First-principles data

| compound | space group | theory | result |
|---|---|---|---|
| CaLaPd5As2 | P4/mmm | r2SCAN | n(As 4s) per atom summed over filled states 1.5; arsenic 4s band centre (filled states only, Fermi level at zero) -12.04 eV; n(As 4p) per atom summed over filled states 3.6; arsenic 4p band centre (filled states only, Fermi level at zero) -4.30 eV |
| HgMgK₂F₆ | No. 225 | r2SCAN | n(K 3p) per atom summed over filled states 6.0; mean energy of the filled potassium 3p states measured from the valence band edge -10.74 eV; n(Hg 5d) per atom summed over filled states 9.9; mean energy of the filled mercury 5d states measured from the valence band edge -3.47 eV; n(F 2p) per atom summed over filled states 5.8; mean energy of the filled fluorine 2p states measured from the valence band edge -1.98 eV |
| FeVSb | No. 216 | r2SCAN | n(Sb 5p) per atom summed over filled states 3.8; antimony 5p band centre (filled states only, Fermi level at zero) -4.02 eV |
| Au2GeBi | R-3m | r2SCAN | n(Bi 6s) per atom summed over filled states 1.9; bismuth 6s band centre (filled states only, Fermi level at zero) -11.02 eV; n(Bi 6p) per atom summed over filled states 3.1; bismuth 6p band centre (filled states only, Fermi level at zero) -3.31 eV |
| GaZnMg₂Ba | No. 107 | r2SCAN | n(Ga 4p) per atom summed over filled states 3.7; gallium 4p band centre (filled states only, Fermi level at zero) -1.41 eV |
| Zr3Mn2Ni4 | P-1 | r2SCAN | n(Zr 4d) per atom summed over filled states 3.2; zirconium 4d band centre (filled states only, Fermi level at zero) -2.33 eV; n(Mn 3d) per atom summed over filled states 5.7; manganese 3d band centre (filled states only, Fermi level at zero) -2.73 eV; n(Ni 3d) per atom summed over filled states 8.8; nickel 3d band centre (filled states only, Fermi level at zero) -2.36 eV |
| S5I2O18 | C2/c | r2SCAN+rVV10 | n(S 3p) per atom summed over filled states 1.3; mean energy of the filled sulfur 3p states measured from the valence band edge -6.29 eV; n(I 5p) per atom summed over filled states 3.3; mean energy of the filled iodine 5p states measured from the valence band edge -2.86 eV; n(O 2p) per atom summed over filled states 4.7; mean energy of the filled oxygen 2p states measured from the valence band edge -3.10 eV |
| SnGaPt₂ | No. 62 | r2SCAN | n(Pt 5d) per atom summed over filled states 9.0; platinum 5d band centre (filled states only, Fermi level at zero) -3.78 eV; n(Ga 4s) per atom summed over filled states 1.3; gallium 4s band centre (filled states only, Fermi level at zero) -6.85 eV; n(Ga 4p) per atom summed over filled states 2.1; gallium 4p band centre (filled states only, Fermi level at zero) -4.10 eV |
| C₈H₄ClNO₂Te | No. 14 | r2SCAN+rVV10 | n(C 2p) per atom summed over filled states 2.7; mean energy of the filled carbon 2p states measured from the valence band edge -5.56 eV; n(H 1s) per atom summed over filled states 0.7; mean energy of the filled hydrogen 1s states measured from the valence band edge -6.81 eV; n(O 2p) per atom summed over filled states 4.2; mean energy of the filled oxygen 2p states measured from the valence band edge -5.73 eV |
| Pt₅BaGe₂ | No. 71 | r2SCAN | n(Ge 4p) per atom summed over filled states 2.9; germanium 4p band centre (filled states only, Fermi level at zero) -4.70 eV |
| Ag5Te4 | I4/m | r2SCAN | n(Ag 4d) per atom summed over filled states 9.8; silver 4d band centre (filled states only, Fermi level at zero) -4.67 eV; n(Te 5s) per atom summed over filled states 1.9; tellurium 5s band centre (filled states only, Fermi level at zero) -11.31 eV; n(Te 5p) per atom summed over filled states 4.5; tellurium 5p band centre (filled states only, Fermi level at zero) -2.74 eV |
| PtPdLa₂Ge₄ | No. 38 | r2SCAN | n(La 5d) per atom summed over filled states 2.1; lanthanum 5d band centre (filled states only, Fermi level at zero) -2.54 eV; n(La 4f) per atom summed over filled states 0.2; lanthanum 4f band centre (filled states only, Fermi level at zero) -1.80 eV; n(Pd 4d) per atom summed over filled states 9.2; palladium 4d band centre (filled states only, Fermi level at zero) -3.86 eV |